| compound | symmetry | theory | calculated band gap [eV] |
|---|---|---|---|
| SnPtS4 | P2/m, monoclinic | HSE06 | 1.3 |
| Rb2TaNbO6 | Pmm2, orthorhombic | PBE | 2.0 |